Computed values

Crystal & Case & Method & Remark & C_Q (e²qQ/h) of ¹⁷O [MHz] & EFG asymmetry parameter η \\
\hline
amorphous InGaZnO4 cooled from the melt at 270 K/ps & O atom (bonded to 3 Zn; 3.39 Å from the defect) at an O vacancy holding two H (charge 0; as two H on metals; the missing O was bonded to 2 Ga and 1 Zn; nearest metals Zn at 1.8 Å, Ga at 2.0 Å, Ga at 2.2 Å, In at 3.6 Å and Zn at 3.7 Å) & r2SCAN & such values missed their lab check; a learned potential made the glass; includes a lasting rearrangement of the glass & 5.78 & 0.24 \\